First-principles data

When the (001) surface of BiPd2RhTe2 (Pnma) is calculated with PBEsol, the work function is 4.5 eV.

When a (102) slab of cesium magnesium chloride (Cs2MgCl4) (#62) is calculated with r²SCAN+rVV10, the surface energy is 0.2 J/m².

When a (11-23) slab of Zr2WOs3 intermetallic (#166) is calculated with r2SCAN, the surface energy is 2.7 J/m².

We ran r2SCAN on titanium chromium carbide (Ti3CrC4) (#139) and found that its largest atomic moment is 1.75 μB, its magnetisation is 0.00 T, its size of the spin polarisation at Fermi level is 0.00 % and its lead of parallel spins over the best other order is -74.4 meV per magnetic atom.

When a (010) slab of Cu4 Ge1 S6 Si1 (#7) is calculated with r2SCAN, the surface energy is 0.5 J/m².

We ran r²SCAN+rVV10 on TiSn6O8 (I-4) and found that its volume is 19 Å³ per atom.

We ran r2SCAN on C3 In2 N6 (#5) and found that its volume is 14 Å³ per atom.

When a (001) slab of BaCrO4 (barium chromate(VI)) (#62) (no spin) is calculated with r²SCAN+U, the surface energy is 0.4 J/m².

We ran r²SCAN+DMFT at 600 K with a fixed double counting on FeCoAs (F-43m) (double counting: fixed, kelvin: 600) and found that its magnetic ions' share of the states at the poorer edge of the gap by DMFT, taken as 0 if there is no gap or a wide band sets it is 0.00 %.

We ran r²SCAN+U on Fe2CrO4 (P4122) and found that its calculated band gap is 1.1 eV.

When a (102) slab of La3CoGa2 intermetallic (#123) is calculated with r2SCAN, the work function is 2.5 eV.

When GaAl5O9 (P-3) is calculated with HSE06, the calculated band gap is 7.1 eV.

We ran r²SCAN+rVV10 on As22 In1 Mo1 Se24 Te12 (#6) and found that its formation energy is -0.1 eV per atom.

When the (100) surface of A15 Mo3Ga (Pm-3n) is calculated with r2SCAN, the surface energy is 2.8 J/m².

When W7PoO24 (P1) is calculated with HSE06, the calculated band gap is 1.8 eV.

When a (210) slab of calcium osmium oxide (CaOsO3) (#62) is calculated with r2SCAN, the surface energy is 1.3 J/m².

When tantalum thallium gallium telluride (Ta9TlGaTe4) (#123) is calculated with r2SCAN, the volume is 23 Å³ per atom.

We ran r2SCAN on Mn2Co6Al7Pb intermetallic (#129) and found that its largest atomic moment is 3.58 μB, its magnetisation is 0.00 T, its size of the spin polarisation at Fermi level is 0.00 % and its lead of parallel spins over the best other order is -6 meV per magnetic atom.

When SnSO4 (tin(II) sulfate) (#62) (compare: mixture) is calculated with PBEsol against the same mixture relaxed again, the energy in PBEsol above the mixture of its competing phases is -2 meV per atom.

We ran r2SCAN on strontium niobium fluoride (Sr3Nb6F20) (#164) and found that its net magnetic moment is 0.0 μB per atom.

We ran r2SCAN on SnO2 (tin(IV) oxide) (#60) and found that its formation energy is -1.9 eV per atom. Experiment gives SnO2 (rutile, P42/mnm) a formation enthalpy of -138.8 kcal/mol.

When B1 O4 Pa1 (#51) is calculated with r²SCAN+rVV10, the formation energy is -3.3 eV per atom.

We ran HSE06 on copper magnesium nickel oxide (CuMg15Ni16O32) (#139) (remark: the magnetic order is undecided) and found that its largest atomic moment is 1.67 μB, its magnetisation is 0.02 T and its lead of parallel spins over the best other order is -116 meV per magnetic atom.

When lithium gadolinium niobium oxide (Li3GdNb20O32) (#1) is calculated with HSE06, the calculated band gap is 0.3 eV.